Simulation summary

r2SCAN predicts that the neutral Liᵢ defect in Cd₂HfSnO₆ (R3) (30-atom cell) has a theoretical widest gap near the Fermi level of 2.489 eV and a theoretical gap between filled and empty levels of 0.000 eV.

MACE-MPA-0 (machine-learned potential) gives CaNi₄Sn₆ (I-42m) a shear modulus (Hill average) of 33.56 GPa, a Young's modulus (Hill average) of 88.31 GPa, an elastic constant C11 of 131.9 GPa, an elastic constant C12 of 49.78 GPa, an elastic constant C13 of 53.24 GPa and an elastic constant C33 of 143.5 GPa.

PBEsol predicts that Ti substituting for Hf in Be17Hf2 (R-3m) (1 in 4) has a density of states within about 0.4 eV of the Fermi level of 0.169 states/eV per atom.

HSE06 predicts that the neutral V_Rb defect in Rb₂Ag₂ZrSe₂Te₂ (C2) (36-atom cell) has a theoretical widest gap near the Fermi level of 2.446 eV and a theoretical gap between filled and empty levels of 0.000 eV.

PBEsol gives a (110)-oriented MnCu₂Al Heusler alloy surface (6.2 Å film) a mean distance to the nearest neighbour of 2.514 Å, a distance between the film's outermost nuclei of 4.168 Å and a shortest distance between two atoms of 2.501 Å.

In the lab, undoped LiNbO3 (R3c) shows a band gap of 4.0 eV (approximate value). HISS gives the Co_Li defect in ilmenite-type lithium niobate (25% Co) (remark: doubtful) a theoretical widest gap near the Fermi level of 2.565 eV.

HSE06 gives a (010)-oriented Hf₃Rh₂CuGaAl₂ surface (Amm2) (12.4 Å film) a work function of 4.1 eV.

r2SCAN gives the Fe_Co defect in Ru₂CoAl₃ (I4/mmm) (25% Fe) a lattice constant a of 4.174 Å, a lattice constant c of 17.64 Å, a mean distance from the doped site to its 8 nearest neighbours of 2.637 Å and a change in volume per atom of 1.159 %.